DFT results

Formula	Case	Theory	Remark	Result
a free-standing (011) film of 8 cation layers cut from non-polar orthorhombic (Pbcn) Hf0.5Zr0.5O2	indexed on a 4.9 × 5.7 × 5.2 Å cell, Hf and Zr in alternate planes, bare	r2SCAN+rVV10	not checked against measurements	average bond length d_avg of O coordinated to 2 metal atoms at the surface with lower E_vac 1.98 angstrom; avg. O Bader charge (bound to 2 cations, lower-E_vac face) -1.25 e; average bond length d_avg of O coordinated to 3 metal atoms at the surface with lower E_vac 2.07 angstrom; avg. O Bader charge (bound to 3 cations, lower-E_vac face) -1.32 e
freestanding HfO2 membrane with (100) faces and 6 cation layers, derived from the centrosymmetric Pbcn polymorph	planes indexed in a 4.9 × 5.7 × 5.2 Å lattice, strained by +3% along both in-plane axes, bare surfaces	r2SCAN+rVV10	not checked against measurements	⟨M–O⟩ bond length of 2-coordinated surface O atoms 1.95 angstrom; average net atomic charge (Bader) of surface oxygen with 2 cation neighbors -1.21 e; ⟨M–O⟩ bond length of 3-coordinated surface O atoms 2.08 angstrom; average net atomic charge (Bader) of surface oxygen with 3 cation neighbors -1.30 e
substrate-free ZrO2 film 4 cation layers thick, cut parallel to the (110) plane of the tetragonal P42/nmc crystal	bare slab constrained to its own symmetry, lateral cell dimensions optimized, areas based on the original cut, indices in the 3.6 × 3.6 × 5.2 Å basis	r2SCAN+rVV10	not checked against measurements; keeps its phase only while its symmetry is held	⟨M–O⟩ bond length of 2-coordinated surface O atoms 2.04 angstrom; average net atomic charge (Bader) of surface oxygen with 2 cation neighbors -1.27 e; ⟨M–O⟩ bond length of 4-coordinated surface O atoms 2.23 angstrom; average net atomic charge (Bader) of surface oxygen with 4 cation neighbors -1.34 e